First-principles data

| compound | symmetry | system | observed | method | remark | result |
|---|---|---|---|---|---|---|
| rock-salt HfN | Fm-3m | - | - | DFT (PBE) | - | near-Fermi-level density of states (DOS, window half-width ≈ 0.4 eV) 0.297 states/eV per atom |
| AuCu3-type lanthanum tristannide | - | - | - | DFT (LDA) | - | near-Fermi-level density of states (DOS, window half-width ≈ 0.4 eV) 0.591 states/eV per atom |
| AgIr3 | Pm-3m | - | - | DFT (r2SCAN) | - | near-Fermi-level density of states (DOS, window half-width ≈ 0.4 eV) 1.403 states/eV per atom |
| Li | Im-3m | started as I-43d | - | DFT (r2SCAN) | - | near-Fermi-level density of states (DOS, window half-width ≈ 0.4 eV) 0.442 states/eV per atom; energy relative to bcc 0.51 meV/atom |
| rutile tungsten(IV) oxide | - | - | - | DFT (PBE) | - | near-Fermi-level density of states (DOS, window half-width ≈ 0.4 eV) 0.283 states/eV per atom |
| Y2ZnCu | Fm-3m | - | - | DFT (PBEsol) | doubtful | near-Fermi-level density of states (DOS, window half-width ≈ 0.4 eV) 0.853 states/eV per atom |
| Lu3TiN4 | Pm-3m | - | - | PW91 | doubtful | near-Fermi-level density of states (DOS, window half-width ≈ 0.4 eV) 0.183 states/eV per atom |
| Au | Fm-3m | - | shear modulus 27 GPa (approximate value), Young's modulus 78 GPa (293 K), C11 192.9 GPa (single crystal), C12 157 GPa (fcc, single crystal, 298 K), C44 42 GPa (cubic, single crystal, 296.5 K) | DFT (PBEsol) | - | near-Fermi-level density of states (DOS, window half-width ≈ 0.4 eV) 0.304 states/eV per atom; Hill shear modulus 24.26 GPa; VRH Young's modulus 69.58 GPa; C11 193.7 GPa; C12 166.0 GPa; C44 35.31 GPa |
| Rh4AlZn3 | Im-3m | - | - | DFT (PBEsol) | - | near-Fermi-level density of states (DOS, window half-width ≈ 0.4 eV) 0.571 states/eV per atom; Hill shear modulus 94.95 GPa; VRH Young's modulus 246.7 GPa; highest zone-center phonon frequency of the computed cell 303.7 cm^-1; energy of mixing ΔE_mix (reference states: RhZn and RhAl, both in space group Pm-3m) -27.00 meV/atom; Poisson's ratio (Voigt–Reuss–Hill average) 0.299 |
| Zn3CdO4 | Pm-3m | - | - | DFT (PBEsol) | doubtful | near-Fermi-level density of states (DOS, window half-width ≈ 0.4 eV) 0.032 states/eV per atom |
| alpha-elemental gallium | - | - | - | DFT (LDA) | - | near-Fermi-level density of states (DOS, window half-width ≈ 0.4 eV) 0.230 states/eV per atom |
| ScAu | Pm-3m | - | - | DFT (r2SCAN) | - | near-Fermi-level density of states (DOS, window half-width ≈ 0.4 eV) 0.710 states/eV per atom |
| OsAl | Pm-3m | - | - | DFT (LDA) | - | near-Fermi-level density of states (DOS, window half-width ≈ 0.4 eV) 0.624 states/eV per atom |
| B2 ruthenium monoaluminide | Pm-3m | - | - | DFT (PBE) | - | near-Fermi-level density of states (DOS, window half-width ≈ 0.4 eV) 0.727 states/eV per atom |
| rocksalt lanthanum monotelluride | - | - | - | DFT (PBEsol) | - | near-Fermi-level density of states (DOS, window half-width ≈ 0.4 eV) 0.634 states/eV per atom |
| wolfram | - | - | - | DFT (LDA) | - | near-Fermi-level density of states (DOS, window half-width ≈ 0.4 eV) 0.489 states/eV per atom |
| YRu3B2 | P6/mmm | - | - | DFT (PBEsol) | - | near-Fermi-level density of states (DOS, window half-width ≈ 0.4 eV) 0.679 states/eV per atom; Hill shear modulus 114.9 GPa; VRH Young's modulus 297.7 GPa; C11 382.0 GPa; C12 192.2 GPa; C13 151.5 GPa |
| Ag3Pt | Pm-3m | - | - | optB88-vdW | - | near-Fermi-level density of states (DOS, window half-width ≈ 0.4 eV) 0.303 states/eV per atom; enthalpy of mixing ΔH_mix with respect to pure Fm-3m platinum and Fm-3m silver 14.46 meV/atom |
| Y3TiN4 | Pm-3m | - | - | DFT (PBEsol) | doubtful | near-Fermi-level density of states (DOS, window half-width ≈ 0.4 eV) 0.202 states/eV per atom |
| hcp Ba | P63/mmc | - | - | DFT (PBE) | - | near-Fermi-level density of states (DOS, window half-width ≈ 0.4 eV) 1.785 states/eV per atom; energy relative to bcc 14.13 meV/atom |
| WSTe | F-43m | - | - | DFT (PBEsol) | - | near-Fermi-level density of states (DOS, window half-width ≈ 0.4 eV) 0.633 states/eV per atom; Hill shear modulus 13.89 GPa; VRH Young's modulus 39.02 GPa; C11 77.60 GPa; C12 63.35 GPa; C44 21.67 GPa |
| HfZrC2 | P4/mmm | - | - | DFT (PBE) | - | near-Fermi-level density of states (DOS, window half-width ≈ 0.4 eV) 0.151 states/eV per atom; energy of mixing ΔE_mix (reference states: ZrC and HfC, both in space group Fm-3m) 1.686 meV/atom |
| fcc Ir | Fm-3m | - | shear modulus 209.86 GPa, Young's modulus 538 GPa (fcc), C11 599.47 GPa (single crystal, 298 K), C12 242 GPa (fcc, 298 K), C44 256 GPa (fcc, 298 K) | DFT (PBEsol) | - | near-Fermi-level density of states (DOS, window half-width ≈ 0.4 eV) 0.943 states/eV per atom; Hill shear modulus 243.1 GPa; VRH Young's modulus 604.2 GPa; C11 649.1 GPa; C12 262.4 GPa; C44 283.3 GPa |